Relaxed structures from a DFT study of interstitial H in amorphous Ga-Sn-Zn oxide (Ga:Sn:Zn = 1:2:4)

They can include metastable forms and reference structures, such as a clean host or a free molecule. Learned potentials proposed many of the starting structures, and made any amorphous part.

A periodic cell (Ga10HO95Sn20Zn40, charge +1), relaxed in r2SCAN:
166
Lattice="12.6752 0 0 0 12.6752 0 0 0 12.6752" pbc="T T T"
O 1.756 8.985 0.133
O 11.953 1.37 0.163
O 5.047 6.125 0.155
Ga 8.706 12.556 0.247
O 8.934 1.657 0.272
Zn 5.618 11.481 0.314
O 6.389 8.835 0.506
Sn 8.314 8.338 0.605
O 4.316 0.424 0.682
O 5.869 3.033 0.776
O 0.437 3.776 0.819
O 12.326 10.669 0.901
Ga 7.717 2.792 1.075
Zn 2.443 3.753 1.057
O 2.373 5.775 1.148
Zn 2.478 12.415 1.181
O 10.173 8.748 1.313
O 10.781 5.538 1.446
Sn 0.189 5.764 1.475
Ga 12.545 2.184 1.668
Ga 4.068 6.434 1.695
Zn 10.544 10.729 1.663
O 8.674 11.458 1.714
Zn 2.202 9.22 1.95
O 6.876 0.933 2.052
O 1.318 1.133 2.093
Sn 5.05 1.779 2.107
Zn 5.651 9.072 2.248
O 3.882 8.194 2.271
O 8.278 7.228 2.387
O 5.75 11.042 2.371
O 2.534 11.079 2.548
O 3.388 2.931 2.58
O 8.481 3.412 2.646
O 12.435 7.438 2.605
Zn 10.242 4.206 2.883
Sn 10.342 7.354 2.885
O 5.072 5.615 2.981
O 11.545 2.651 3.123
Sn 7.439 12.017 3.185
O 10.951 11.785 3.308
O 0.764 5.194 3.442
Zn 6.824 6.333 3.411
Zn 4.182 11.288 3.596
O 4.121 0.594 3.671
Zn 10.597 0.969 3.841
Sn 2.29 1.419 3.789
O 1.667 8.9 3.849
O 5.757 2.721 3.863
O 5.975 8.265 4.002
Zn 4.34 4.229 4.063
O 10.44 5.748 4.067
O 8.285 10.301 4.057
Zn 1.144 10.772 4.056
O 8.651 0.776 4.283
Sn 1.017 7.055 4.285
Sn 7.738 2.982 4.444
Zn 3.862 8.398 4.404
O 10.598 8.658 4.367
Zn 0.136 3.672 4.526
Sn 10.385 10.542 4.726
O 7.388 5.03 4.845
O 1.471 12.567 4.791
O 1.925 2.937 4.924
O 6.462 12.211 5.022
O 2.932 6.823 5.064
Zn 5.33 1.159 5.215
O 3.903 10.239 5.208
O 9.54 3.356 5.304
Sn 7.233 9.109 5.279
O 11.513 1.112 5.536
Zn 9.299 5.352 5.532
O 12.31 10.649 5.541
O 8.334 7.517 5.775
O 4.184 4.506 5.997
O 0.042 7.135 5.976
O 7.013 2.11 6.11
Sn 8.01 0.108 6.262
O 12.115 3.746 6.311
O 9.325 11.163 6.321
Zn 6.979 6.228 6.448
Sn 0.213 12.62 6.423
Ga 10.615 2.435 6.51
Ga 3.899 6.271 6.585
Zn 2.732 2.897 6.703
O 5.412 7.411 6.692
Zn 0.037 8.986 6.715
O 4.362 1.796 6.784
Zn 11.911 5.646 6.756
Zn 5.664 3.479 6.853
O 6.647 9.914 6.933
Sn 3.253 10.585 7.047
O 1.946 9 7.222
O 9.35 1.209 7.268
O 1.066 1.547 7.341
O 10.007 5.689 7.344
Zn 9.57 7.68 7.37
O 1.603 11.609 7.465
O 6.361 5.053 7.762
O 11.076 8.829 7.862
Zn 10.343 10.633 7.93
O 11.673 12.064 7.958
O 6.982 0.065 8.055
O 4.232 11.903 8.191
Sn 0.285 3.063 8.304
O 2.162 3.879 8.276
O 3.266 6.588 8.304
Sn 6.153 8.548 8.337
Zn 8.167 2.115 8.471
O 10.949 2.726 8.483
O 8.029 7.829 8.52
O 4.242 9.387 8.515
Sn 4.973 1.033 8.569
O 12.357 5.027 8.678
O 6.271 2.587 8.776
Zn 1.576 5.661 9.042
Sn 2.491 8.413 9.1
Zn 10.616 0.503 9.249
Sn 10.393 4.797 9.24
Zn 0.703 11.585 9.211
Ga 6.751 4.308 9.34
O 8.556 3.909 9.456
O 9.345 11.206 9.534
O 0.847 7.41 9.562
Zn 11.687 7.933 9.694
O 3.609 1.856 9.822
O 6.633 10.249 9.765
Zn 4.649 10.954 9.894
O 1.98 10.239 9.952
Sn 7.529 12.165 9.963
O 8.841 1.105 10.096
Zn 4.389 6.198 10.07
O 10.277 6.615 10.059
O 5.886 7.585 10.101
O 5.555 0.162 10.336
O 0.788 2.78 10.272
Ga 2.572 3.319 10.319
Zn 8.518 7.511 10.316
O 12.202 12.579 10.36
H 7.097 9.798 10.511
O 5.741 4.819 10.719
O 2.695 5.16 10.664
O 3.325 7.818 10.899
O 11.588 9.425 10.96
Ga 10.01 10.309 11.03
O 10.673 3.97 11.16
Zn 9.067 2.721 11.261
O 8.602 9.216 11.455
Zn 4.175 1.204 11.573
Zn 12.256 3.002 11.682
Zn 5.082 8.398 11.719
Ga 2.445 10.29 11.742
Zn 1.941 6.785 11.824
O 4.338 10.419 11.791
O 7.303 11.866 11.975
O 8.397 6.694 12.138
O 1.734 11.995 12.148
O 3.248 2.955 12.156
O 10.245 11.71 12.243
Zn 4.723 4.19 12.286
Zn 6.848 5.562 12.285
Sn 12.338 12.156 12.254
Zn 9.828 5.304 12.43
O 8.17 4.118 12.488
O 0.108 6.811 12.463
Zn 12.425 8.803 12.665

A periodic cell (Ga10HO95Sn20Zn40, charge +1), relaxed in HSE06:
166
Lattice="12.6752 0 0 0 12.6752 0 0 0 12.6752" pbc="T T T"
O 1.767 9.015 0.137
O 11.968 1.37 0.164
O 5.049 6.09 0.168
Ga 8.699 12.554 0.246
O 8.912 1.653 0.265
Zn 5.62 11.506 0.322
O 6.404 8.804 0.515
Sn 8.319 8.316 0.6
O 4.318 0.435 0.689
O 5.871 3.014 0.78
O 0.438 3.78 0.828
O 12.311 10.682 0.889
Ga 7.715 2.791 1.077
Zn 2.445 3.747 1.056
O 2.379 5.768 1.16
Zn 2.477 12.421 1.184
O 10.149 8.747 1.326
O 10.796 5.528 1.441
Sn 0.191 5.767 1.486
Ga 12.551 2.188 1.667
Ga 4.074 6.428 1.697
Zn 10.533 10.728 1.665
O 8.668 11.48 1.724
Zn 2.232 9.229 1.951
O 6.86 0.921 2.07
O 1.323 1.144 2.099
Sn 5.052 1.778 2.116
O 3.897 8.187 2.277
Zn 5.665 9.071 2.252
O 8.287 7.215 2.376
O 5.758 11.039 2.384
O 3.397 2.916 2.576
O 12.417 7.424 2.618
O 2.542 11.087 2.556
O 8.477 3.394 2.652
Zn 10.239 4.203 2.876
Sn 10.338 7.359 2.886
O 5.071 5.625 2.993
O 11.552 2.648 3.118
Sn 7.439 12.019 3.195
O 10.936 11.777 3.316
O 0.771 5.211 3.444
Zn 6.832 6.328 3.414
Zn 4.187 11.294 3.611
O 4.119 0.602 3.681
Zn 10.596 0.966 3.85
Sn 2.292 1.407 3.788
O 1.654 8.891 3.835
O 5.766 2.72 3.862
O 10.424 5.754 4.05
O 5.987 8.274 4.015
Zn 4.353 4.226 4.064
O 8.278 10.312 4.071
Zn 1.151 10.769 4.065
O 8.647 0.772 4.288
Sn 1.014 7.061 4.282
Sn 7.74 2.982 4.446
Zn 3.869 8.394 4.411
O 10.568 8.674 4.35
Zn 0.152 3.671 4.522
Sn 10.384 10.547 4.731
O 7.391 5.02 4.848
O 1.45 12.577 4.786
O 1.931 2.915 4.915
O 6.476 12.219 5.028
O 2.914 6.839 5.081
Zn 5.34 1.162 5.219
O 3.869 10.244 5.223
O 9.539 3.347 5.296
Sn 7.25 9.107 5.276
O 11.51 1.107 5.545
Zn 9.301 5.343 5.522
O 12.299 10.653 5.545
O 8.322 7.516 5.779
O 4.179 4.512 5.998
O 0.036 7.136 5.959
O 7.017 2.111 6.101
Sn 8.017 0.119 6.258
O 12.121 3.75 6.303
O 9.327 11.175 6.313
Zn 6.961 6.225 6.443
Sn 0.208 12.623 6.425
Ga 10.617 2.439 6.505
Ga 3.884 6.268 6.589
Zn 2.72 2.873 6.707
O 5.399 7.396 6.709
Zn 0.026 8.98 6.714
O 4.371 1.797 6.795
Zn 11.909 5.646 6.756
Zn 5.658 3.477 6.854
O 6.641 9.887 6.92
Sn 3.246 10.587 7.062
O 9.349 1.216 7.257
O 1.037 1.557 7.34
O 10.005 5.677 7.338
O 1.93 9.027 7.256
Zn 9.555 7.659 7.386
O 1.617 11.638 7.453
O 6.374 5.035 7.759
O 11.061 8.825 7.858
Zn 10.339 10.633 7.925
O 11.683 12.057 7.959
O 6.996 0.064 8.052
O 4.238 11.908 8.181
Sn 0.275 3.075 8.297
O 2.149 3.873 8.27
O 3.252 6.599 8.303
Sn 6.142 8.542 8.325
Zn 8.174 2.108 8.476
O 10.944 2.758 8.463
O 8.007 7.827 8.523
O 4.238 9.391 8.509
Sn 4.979 1.03 8.569
O 12.353 5.03 8.673
O 6.275 2.575 8.779
Zn 1.575 5.664 9.044
Sn 2.492 8.416 9.11
Sn 10.392 4.788 9.227
Zn 0.717 11.593 9.204
Zn 10.608 0.455 9.269
Ga 6.753 4.295 9.334
O 8.559 3.909 9.457
O 9.348 11.208 9.544
O 0.853 7.418 9.565
Zn 11.688 7.932 9.686
O 3.619 1.859 9.814
O 6.647 10.257 9.754
Zn 4.665 10.956 9.882
O 10.273 6.605 10.024
O 1.992 10.244 9.952
Sn 7.53 12.167 9.957
O 8.84 1.095 10.095
Zn 4.387 6.206 10.073
O 5.865 7.608 10.088
O 5.563 0.163 10.324
O 0.782 2.787 10.257
Ga 2.568 3.314 10.303
Zn 8.535 7.521 10.312
O 12.2 12.556 10.371
H 7.11 9.804 10.491
O 5.753 4.824 10.709
O 2.697 5.151 10.652
O 3.321 7.821 10.902
O 11.571 9.411 10.963
Ga 10.007 10.311 11.043
O 10.674 3.97 11.146
Zn 9.064 2.724 11.261
O 8.606 9.212 11.465
Zn 4.179 1.217 11.573
Zn 12.263 3.011 11.681
Zn 5.086 8.435 11.703
Ga 2.449 10.306 11.738
Zn 1.954 6.76 11.827
O 4.341 10.433 11.787
O 7.304 11.873 11.963
O 3.248 2.961 12.143
O 8.408 6.689 12.131
O 10.24 11.717 12.245
O 1.724 11.997 12.157
Zn 4.737 4.176 12.275
Zn 6.854 5.565 12.274
Sn 12.335 12.161 12.26
Zn 9.83 5.29 12.433
O 8.17 4.115 12.498
O 0.133 6.814 12.487
Zn 12.449 8.813 12.649

A periodic cell (Ga10HO95Sn20Zn40, charge -1), relaxed in r2SCAN:
166
Lattice="12.6752 0 0 0 12.6752 0 0 0 12.6752" pbc="T T T"
Zn 12.325 8.761 0.13
O 11.96 1.326 0.155
O 5.065 6.02 0.233
O 1.713 8.953 0.198
O 8.97 1.61 0.31
Ga 8.746 12.5 0.257
Zn 5.626 11.49 0.359
Sn 8.321 8.298 0.509
O 6.416 8.866 0.516
O 4.286 0.423 0.697
O 5.853 3.01 0.739
O 0.451 3.729 0.82
O 10.278 8.531 0.984
O 12.23 10.678 1.005
Ga 7.713 2.741 1.068
Zn 2.454 3.75 1.075
O 2.397 5.764 1.195
Zn 2.459 12.403 1.185
O 10.799 5.493 1.402
Sn 0.238 5.715 1.451
Ga 12.519 2.151 1.671
Ga 4.096 6.465 1.73
O 8.754 11.455 1.765
O 6.859 0.946 1.997
Zn 2.287 9.207 2.013
Zn 10.559 10.546 1.956
O 1.289 1.106 2.114
Sn 5.019 1.785 2.09
O 8.31 7.264 2.322
O 3.961 8.219 2.286
Zn 5.711 9.085 2.295
O 5.783 11.069 2.4
O 12.491 7.396 2.52
O 3.363 2.935 2.604
O 8.444 3.499 2.599
O 2.563 11.097 2.572
Sn 10.399 7.316 2.679
Zn 10.228 4.232 2.903
O 11.545 2.682 3.122
O 5.089 5.712 3.075
Sn 7.458 12.093 3.192
O 0.779 5.198 3.459
Zn 6.878 6.422 3.453
O 10.63 9.113 3.519
O 10.945 11.899 3.495
Zn 4.21 11.266 3.636
O 4.084 0.595 3.665
Sn 2.253 1.39 3.808
O 5.741 2.741 3.811
O 1.536 8.954 3.809
Zn 10.551 1.058 3.913
O 10.417 5.849 4.021
Zn 4.38 4.254 4.054
O 6.213 8.379 4.055
Zn 1.143 10.789 4.081
O 8.58 0.989 4.219
O 8.348 10.537 4.189
Sn 1.055 7.096 4.251
Sn 7.731 3.04 4.402
Zn 0.131 3.694 4.529
O 7.32 5.029 4.844
Zn 4.315 8.31 4.825
Sn 10.426 10.542 4.83
O 1.419 12.566 4.851
O 1.876 2.886 4.96
O 6.414 12.353 4.981
O 2.921 6.888 5.091
Zn 5.26 1.244 5.186
O 9.562 3.466 5.233
O 3.848 10.238 5.249
Sn 7.583 9.143 5.383
Zn 9.262 5.458 5.506
O 11.485 1.212 5.604
O 12.321 10.611 5.619
O 8.331 7.327 5.721
O 12.61 7.213 5.864
O 4.123 4.476 5.994
O 6.947 2.224 6.081
H 9.127 11.765 6.232
Sn 7.911 0.322 6.267
O 12.139 3.823 6.319
O 9.535 9.587 6.342
Zn 6.845 6.277 6.428
Ga 10.572 2.569 6.529
O 5.257 7.434 6.543
Sn 0.125 12.632 6.476
Ga 3.824 6.221 6.619
Zn 2.722 2.894 6.712
O 4.341 1.798 6.802
Zn 11.93 5.723 6.774
Zn 0.066 8.971 6.809
O 6.585 9.921 6.843
Zn 5.637 3.523 6.886
Sn 3.204 10.599 7.081
O 9.256 1.445 7.264
O 1.944 8.974 7.286
O 1 1.519 7.428
O 10.027 5.716 7.361
Zn 9.657 7.72 7.359
O 1.495 11.562 7.51
O 6.247 5.146 7.795
O 11.448 12.014 7.869
Zn 10.37 10.395 7.967
O 6.927 0.145 8.089
O 11.292 8.658 8.108
O 4.111 11.961 8.233
Sn 0.271 3.118 8.298
O 2.159 3.888 8.269
O 3.247 6.565 8.346
Sn 6.229 8.754 8.419
O 10.934 2.876 8.474
O 8.06 7.891 8.451
O 4.231 9.388 8.472
Sn 4.986 1.049 8.586
Zn 8.14 2.128 8.62
O 12.392 5.117 8.69
O 6.237 2.656 8.773
Zn 1.597 5.652 9.133
Sn 2.552 8.402 9.142
Sn 10.397 4.811 9.242
Zn 10.52 0.272 9.33
Ga 6.739 4.373 9.339
Zn 0.775 11.569 9.292
O 8.533 3.965 9.483
O 9.327 11.118 9.49
O 6.439 10.32 9.727
O 3.6 1.867 9.821
O 0.965 7.402 9.8
Zn 11.761 7.849 9.885
Zn 4.585 11.009 9.915
O 2.061 10.239 9.994
Sn 7.461 12.018 9.989
O 8.82 1.013 10.131
Zn 4.437 6.23 10.134
O 5.946 7.587 10.06
O 10.268 6.569 10.186
O 0.782 2.819 10.265
Ga 2.576 3.314 10.333
Zn 8.454 7.496 10.264
O 12.208 12.514 10.346
O 5.545 0.219 10.382
O 5.739 4.817 10.744
O 2.76 5.141 10.705
O 3.433 7.866 10.944
O 11.668 9.467 11.024
Ga 10.026 10.24 11.015
O 10.68 3.92 11.152
Zn 9.103 2.659 11.292
O 8.637 9.156 11.395
Zn 4.223 1.221 11.58
Zn 5.25 8.61 11.599
Zn 12.256 2.958 11.686
Zn 1.929 6.925 11.817
Ga 2.433 10.244 11.81
O 4.312 10.474 11.847
O 7.295 11.854 12.026
O 8.32 6.635 12.081
O 10.22 11.728 12.109
O 3.219 2.912 12.175
O 1.661 11.928 12.19
Zn 4.656 4.192 12.277
Sn 12.269 12.076 12.273
Zn 9.833 5.322 12.351
Zn 6.84 5.462 12.354
O 0.107 6.758 12.444
O 8.194 4.054 12.476

A periodic cell (Ga10HO95Sn20Zn40, charge -1), relaxed in HSE06:
166
Lattice="12.6752 0 0 0 12.6752 0 0 0 12.6752" pbc="T T T"
Zn 12.322 8.768 0.122
O 11.973 1.328 0.154
O 5.074 5.99 0.23
O 1.702 8.972 0.189
O 8.951 1.605 0.304
Ga 8.739 12.497 0.26
Zn 5.627 11.507 0.368
Sn 8.332 8.27 0.508
O 6.442 8.839 0.525
O 4.287 0.433 0.704
O 5.855 2.985 0.737
O 0.449 3.733 0.83
O 10.27 8.521 0.994
O 12.208 10.692 0.995
Ga 7.708 2.735 1.073
Zn 2.455 3.739 1.071
O 2.398 5.747 1.206
Zn 2.461 12.405 1.187
O 10.816 5.484 1.413
Sn 0.251 5.716 1.465
Ga 12.523 2.152 1.67
Ga 4.099 6.457 1.712
O 8.748 11.475 1.776
O 6.848 0.936 2.014
Zn 2.305 9.21 2.005
Zn 10.546 10.544 1.96
O 1.292 1.112 2.118
Sn 5.021 1.782 2.097
O 3.974 8.219 2.194
O 8.322 7.246 2.312
Zn 5.714 9.08 2.296
O 5.792 11.064 2.412
O 12.484 7.377 2.537
O 3.371 2.916 2.594
O 8.443 3.477 2.605
O 2.573 11.101 2.579
Sn 10.403 7.303 2.674
Zn 10.227 4.222 2.914
O 11.552 2.671 3.119
O 5.085 5.722 3.068
Sn 7.457 12.094 3.205
Zn 6.876 6.421 3.45
O 0.792 5.21 3.467
O 10.608 9.096 3.515
O 10.93 11.883 3.512
Zn 4.217 11.273 3.649
O 4.08 0.602 3.673
Sn 2.253 1.374 3.803
O 5.747 2.744 3.805
O 1.528 8.944 3.789
Zn 10.545 1.047 3.924
Zn 4.39 4.257 4.046
O 10.41 5.852 4.016
O 6.217 8.389 4.068
Zn 1.159 10.782 4.088
O 8.572 0.984 4.229
O 8.35 10.544 4.201
Sn 1.064 7.098 4.251
Sn 7.731 3.039 4.405
Zn 0.15 3.691 4.527
O 7.326 5.026 4.84
Sn 10.437 10.516 4.822
O 1.399 12.571 4.846
O 1.882 2.861 4.947
Zn 4.347 8.335 4.917
O 6.414 12.361 4.98
O 2.916 6.91 5.098
Zn 5.264 1.252 5.186
O 9.56 3.463 5.219
O 3.828 10.259 5.28
Sn 7.593 9.149 5.383
Zn 9.256 5.458 5.498
O 11.478 1.202 5.612
O 12.315 10.608 5.621
O 8.324 7.34 5.731
O 12.632 7.204 5.861
O 4.116 4.475 5.987
O 6.941 2.228 6.069
Sn 7.902 0.331 6.268
O 12.141 3.821 6.311
O 9.53 9.608 6.333
H 9.036 11.726 6.299
Zn 6.831 6.283 6.421
Ga 10.572 2.572 6.519
O 5.24 7.414 6.548
Sn 0.118 12.633 6.476
Ga 3.807 6.21 6.613
Zn 2.709 2.862 6.713
O 4.347 1.795 6.813
Zn 11.925 5.718 6.767
Zn 0.069 8.962 6.804
O 6.568 9.884 6.833
Zn 5.627 3.523 6.886
Sn 3.2 10.613 7.11
O 9.242 1.467 7.242
O 1.941 9.004 7.316
O 0.974 1.529 7.421
O 10.026 5.713 7.354
Zn 9.644 7.716 7.367
O 1.502 11.59 7.503
O 6.262 5.136 7.786
O 11.45 12.015 7.865
Zn 10.363 10.402 7.966
O 6.921 0.159 8.095
O 11.283 8.664 8.094
O 4.109 11.971 8.244
Sn 0.263 3.127 8.29
O 2.144 3.882 8.254
O 3.234 6.574 8.335
Sn 6.238 8.776 8.44
O 10.933 2.895 8.457
O 8.053 7.911 8.464
O 4.236 9.394 8.473
Sn 4.994 1.051 8.59
Zn 8.145 2.13 8.618
O 12.389 5.115 8.683
O 6.239 2.655 8.772
Zn 1.597 5.654 9.127
Sn 2.564 8.403 9.146
Sn 10.399 4.81 9.231
Zn 10.523 0.245 9.347
Ga 6.746 4.368 9.325
Zn 0.79 11.575 9.291
O 8.539 3.97 9.479
O 9.322 11.12 9.504
O 6.451 10.347 9.715
O 3.611 1.875 9.813
O 0.976 7.411 9.799
Zn 11.768 7.86 9.864
Zn 4.597 11.018 9.922
O 2.073 10.239 9.991
Sn 7.463 12.037 9.989
O 8.818 1.011 10.124
Zn 4.435 6.234 10.132
O 10.278 6.567 10.144
O 5.927 7.611 10.056
O 0.779 2.826 10.249
Ga 2.573 3.312 10.315
Zn 8.493 7.508 10.265
O 5.551 0.231 10.382
O 12.21 12.492 10.357
O 5.754 4.824 10.727
O 2.762 5.133 10.683
O 3.429 7.867 10.943
O 11.649 9.459 11.023
Ga 10.02 10.247 11.029
O 10.681 3.922 11.14
Zn 9.1 2.662 11.293
O 8.648 9.15 11.414
Zn 4.231 1.236 11.581
Zn 5.246 8.611 11.618
Zn 12.266 2.971 11.684
Zn 1.914 6.935 11.802
Ga 2.432 10.249 11.805
O 4.311 10.477 11.85
O 7.296 11.862 12.017
O 8.345 6.624 12.075
O 10.218 11.739 12.111
O 3.221 2.92 12.16
O 1.649 11.922 12.2
Zn 4.678 4.175 12.257
Zn 6.851 5.464 12.332
Sn 12.265 12.084 12.279
Zn 9.836 5.292 12.373
O 8.194 4.047 12.487
O 0.114 6.753 12.469

A periodic cell (Ga10O95Sn20Zn40), relaxed in r2SCAN:
165
Lattice="12.6752 0 0 0 12.6752 0 0 0 12.6752" pbc="T T T"
O 11.959 1.326 0.113
Zn 12.461 8.822 0.126
O 5.042 6.078 0.206
O 1.847 8.944 0.165
O 8.957 1.625 0.281
Zn 5.627 11.494 0.316
Ga 8.709 12.523 0.287
Sn 8.264 8.304 0.517
O 6.365 8.893 0.494
O 4.306 0.448 0.643
O 5.827 3.087 0.672
O 0.403 3.777 0.771
Ga 7.686 2.771 1.023
Zn 2.406 3.822 1.02
O 12.325 10.664 0.979
O 2.363 5.849 1.173
O 10.136 8.724 1.207
Zn 2.499 12.403 1.161
O 10.733 5.522 1.333
Sn 0.125 5.774 1.428
Ga 12.506 2.18 1.619
Ga 4.09 6.483 1.729
Zn 10.524 10.672 1.731
O 8.669 11.471 1.817
O 6.833 1.02 1.943
O 1.267 1.109 2.047
Sn 4.984 1.863 2.018
Zn 2.377 9.213 1.977
O 8.242 7.054 2.17
Zn 5.787 9.13 2.318
O 5.809 11.108 2.377
O 3.322 3.003 2.55
O 4.036 8.219 2.474
O 2.663 11.085 2.529
O 8.414 3.496 2.574
O 12.267 7.466 2.573
Sn 10.212 7.308 2.743
Zn 10.185 4.232 2.796
O 11.479 2.647 3.062
O 5.061 5.723 3.07
Sn 7.4 12.196 3.175
O 0.624 5.206 3.372
Zn 6.843 6.431 3.432
O 10.967 11.787 3.365
O 4.043 0.661 3.566
Sn 2.212 1.422 3.741
O 1.511 8.89 3.7
Zn 4.282 11.34 3.653
Zn 10.529 0.976 3.818
O 5.717 2.793 3.765
O 6.561 8.456 3.946
O 9.733 8.912 3.944
Zn 4.298 4.268 4.007
O 10.319 5.775 4.004
Zn 1.388 10.732 4.121
O 8.542 1.035 4.193
Sn 0.902 7.083 4.216
Sn 7.706 3.082 4.391
Zn 0.045 3.682 4.471
Zn 4.159 8.219 4.596
O 7.312 5.059 4.828
Sn 10.541 10.527 4.812
O 8.403 11.171 4.766
O 1.461 12.558 4.796
O 1.805 2.908 4.892
O 6.205 12.437 4.884
O 2.715 6.74 4.993
Zn 5.152 1.384 5.12
O 3.718 10.212 5.148
O 9.492 3.429 5.339
Sn 7.889 9.14 5.305
O 11.481 1.085 5.509
O 12.417 10.523 5.543
Zn 9.229 5.442 5.564
O 12.474 7.205 5.845
O 4.058 4.414 5.949
O 8.366 7.299 5.946
Sn 7.757 0.232 6.117
O 6.929 2.224 6.059
O 5.083 7.324 6.113
O 12.101 3.75 6.284
Zn 6.711 6.334 6.331
O 9.638 9.783 6.436
Sn 0.194 12.585 6.421
Ga 10.552 2.412 6.465
Ga 3.699 6.179 6.491
Zn 2.676 2.9 6.648
O 6.653 9.79 6.707
O 4.29 1.801 6.777
Zn 11.911 5.65 6.752
Zn 0.098 8.918 6.845
Zn 5.606 3.559 6.857
Sn 3.262 10.537 7.048
O 9.261 1.084 7.122
O 1.988 8.91 7.249
O 1.027 1.492 7.351
O 10.036 5.688 7.403
Zn 9.728 7.702 7.423
O 1.543 11.503 7.458
O 6.213 5.201 7.774
O 11.55 11.971 7.848
O 6.915 0.076 7.986
Zn 10.444 10.363 8.101
O 2.118 3.862 8.236
O 11.356 8.62 8.163
O 4.133 11.934 8.2
Sn 0.244 3.047 8.252
O 3.268 6.525 8.271
Zn 8.149 2.055 8.421
O 10.897 2.683 8.389
Sn 6.403 8.877 8.44
O 4.31 9.344 8.418
Sn 4.972 1.046 8.531
O 8.286 8.196 8.589
O 6.251 2.64 8.676
O 12.363 5.018 8.677
Zn 1.604 5.613 9.087
Sn 2.599 8.361 9.107
Zn 10.56 0.321 9.237
Sn 10.382 4.752 9.219
Zn 0.742 11.501 9.225
Ga 6.748 4.348 9.276
O 8.532 3.881 9.356
O 9.397 11.178 9.563
O 6.487 10.399 9.724
O 3.613 1.869 9.791
O 1.003 7.348 9.774
Zn 11.794 7.789 9.948
O 2.061 10.192 9.949
Zn 4.617 11.024 9.879
O 8.812 1.052 10.032
Zn 4.505 6.225 9.954
O 6.018 7.611 9.972
Sn 7.502 12.084 9.975
O 0.767 2.743 10.217
O 5.592 0.266 10.323
Ga 2.549 3.287 10.295
O 10.297 6.478 10.261
Zn 8.518 7.515 10.308
O 12.18 12.437 10.329
O 5.757 4.839 10.684
O 2.784 5.114 10.669
O 3.494 7.802 10.877
O 10.658 3.85 11.088
O 11.665 9.428 11.058
Ga 10.05 10.262 11.076
Zn 9.054 2.643 11.233
Zn 4.247 1.256 11.543
O 8.658 9.191 11.453
Zn 12.25 2.945 11.639
Zn 5.254 8.55 11.56
Zn 1.996 6.87 11.808
Ga 2.476 10.265 11.753
O 4.346 10.476 11.78
O 7.304 11.885 12.007
O 8.28 6.661 12.055
O 3.187 2.925 12.151
Zn 4.571 4.279 12.173
Zn 9.819 5.346 12.249
O 1.709 11.941 12.15
Zn 6.817 5.454 12.341
O 10.244 11.673 12.296
Sn 12.328 12.09 12.259
O 8.191 4.061 12.409
O 0.124 6.852 12.451
